First-principles data

[DFT-PBEsol] HfO3Zn (space group R-3, no. 148): atomic volume = 11.4 A^3/atom